First-principles data

formula	functional	remark	E_ads at the most favorable site, referenced to the isolated atom, positive for binding [eV]	ΔE at the most stable site, relative to an adatom on the defect-free sheet [eV]
one Ru adatom on unsupported graphene with a hexagonal hexavacancy, one whole carbon ring taken out	rev-vdW-DF2 on r²SCAN+rVV10 geometries	the same calculation in r2SCAN+rVV10 missed its lab check	8.33	-6.51